adsorbed S atom on the Cu(110) surface, 1.8 S atoms/nm², most stable site | rev-vdW-DF2 (remark: this method missed its lab check on pure metals) | adsorption energy (S taken from gaseous H2S minus H2, negative if exothermic) -1.68 eV
Cl/RuAl(100) (Al-terminated surface), 1.4 Cl atoms/nm², most stable site | RPBE on rescaled rev-vdW-DF2 geometries (remark: the same calculation in rev-vdW-DF2 missed its lab check on pure metals) | adsorption energy (Cl taken from gaseous HCl minus ½ H2, negative if exothermic) -1.69 eV
one Ar atom on free-standing monolayer 1H-MoS2 with O in place of one S of the upper face | rev-vdW-DF2 on r2SCAN+rVV10 geometries (remark: r2SCAN+rVV10 missed its lab check on the few such cases measured) | adsorption energy (in its physisorption well on the upper side, negative if bound) -0.141 eV
AlMe2Cl adsorbed on fluorinated monoclinic HfO2(-111), with 18.3 F per nm², coverage 0.76 per nm², intact | ωB97M-V//r2SCAN+rVV10 (remark: not checked against measurements; the surface is metastable, as it has a lower form; a bond of the surface opens) | adsorption energy (against half a free [AlMe2Cl]2 molecule) -0.81 eV
AlMe2Cl adsorbed on fluorinated α-Al2O3(0001), with 15.3 bridging F per nm², coverage 0.73 per nm², intact | HSE06-D3//r2SCAN+rVV10 (remark: not checked against measurements) | adsorption energy (against half a free [AlMe2Cl]2 molecule) 0.19 eV
isolated CH4 molecule on unsupported graphene with a V10 pore (two fused hexagons removed) terminated by 8 H atoms, one per edge atom | RPBE-D3(0) on r2SCAN+rVV10 geometries (remark: r2SCAN+rVV10 missed its lab check on the few such cases measured) | adsorption energy (in its physisorption well, negative if bound) -0.174 eV
O2/SiO2 (single molecule on a pristine free-standing hexagonal bilayer) | HSE06-D3(BJ) on r2SCAN+rVV10 geometries (remark: r2SCAN+rVV10 missed its lab check on the few such cases measured) | adsorption energy (in its physisorption well, negative if bound) -0.093 eV | energy relative to the free gas (in its well within the opening) 0.045 eV
one N2 molecule on free-standing monolayer h-BN with a ten-atom hole (two fused rings) whose 8 rim atoms each carry one H, the relaxed defect's two sides differ, and one is called the upper | RPBE-D3(0) on r2SCAN+rVV10 geometries (remark: r2SCAN+rVV10 missed its lab check on the few such cases measured) | adsorption energy (in its physisorption well on the upper side, negative if bound) -0.126 eV | adsorption energy (in its physisorption well on the way out below, negative if bound) -0.166 eV
AlMe3 adsorbed on a free monolayer of MoS2, with one top S in 16 missing, coverage 0.72 per nm², intact | RPBE-D3//r2SCAN+rVV10 (remark: not checked against measurements) | adsorption energy (against half a free Al2Me6 molecule) -0.29 eV
AlCl3 adsorption on AlN(0001) covered by NH2 on 0.75 and NH3 on 0.25 of the top Al atoms, coverage 1.00 per nm², intact | ωB97M-V//r2SCAN+rVV10 (remark: not checked against measurements; the slab has an unscreened polarization field) | adsorption energy (against half a free Al2Cl6 molecule) -1.84 eV
AlCl3(ads) on freestanding ML-WS2, coverage 0.72 per nm², intact | rev-vdW-DF2//r2SCAN+rVV10 (remark: not checked against measurements) | adsorption energy (against half a free Al2Cl6 molecule) -0.05 eV
atomic C on the stepped Ir(211) surface, 1.4 C atoms/nm², most stable site | r2SCAN+rVV10 on rescaled rev-vdW-DF2 geometries (remark: the same calculation in rev-vdW-DF2 missed its lab check on pure metals) | adsorption energy (C taken from gaseous CH4 minus 2 H2, negative if exothermic) 1.32 eV
atomic N on the Ru(0001) surface, 1.7 N atoms/nm², most stable site | rev-vdW-DF2 (remark: this method missed its lab check on pure metals) | adsorption energy (N taken from gaseous NH3 minus 3/2 H2, negative if exothermic) -0.38 eV
clean Si(001)-(2×1) with a top layer of As, reaction As4(g) → As4* (adsorption of a growth species), 2.36 nm² cell | RPBE//r2SCAN+rVV10 (remark: not checked against measurements) | adsorption energy (negative if bound) 0.29 eV
one Kr atom on free-standing graphene with a six-atom hole (one ring) whose 6 rim atoms are replaced by O | HSE06-D3(BJ) on r2SCAN+rVV10 geometries (remark: r2SCAN+rVV10 missed its lab check on the few such cases measured) | adsorption energy (in its physisorption well, negative if bound) -0.153 eV
AlCl3 on the bare cobalt (0001) surface, coverage 1.19 per nm², intact | rev-vdW-DF2 (remark: the same calculation in r2SCAN+rVV10 missed its lab check; at best metastable, as a reacted form is lower in r2SCAN+rVV10) | adsorption energy (against half a free Al2Cl6 molecule) -1.09 eV